Computed values

α-cristobalite SiO₂(101) surface with 4.9 single silanol groups per nm², C atom (in C8H13HfO; bonded to 3 H and O) of the adsorbed product of the step O-H* + Hf(MeCp)2Me(OMe) → O-Hf(MeCp)Me(OMe)* + MeCpH, surface concentration Γ = 0.61 nm⁻² by r2SCAN ΔSCF on r2SCAN+rVV10 geometries (remark: its lab check passed, but had no case like this; the product may have lower forms) -> core-level C 1s binding energy (from the vacuum level of the adsorbate-free surface, calibrated to one measured line) 291.92 eV
Ru(0001) surface with a 1/4 ML p(2×2) oxygen adlayer in hcp hollow sites, C atom (bonded to H, 2 C and Hf; one of 10 alike) of intact adsorbed HfCp2Cl2, surface concentration Γ = 0.99 nm⁻² by PBEsol ΔSCF on r2SCAN+rVV10 geometries (remark: its lab check passed, but had no case like this) -> core-level C 1s binding energy (from the Fermi level, calibrated to one measured line) 284.38 eV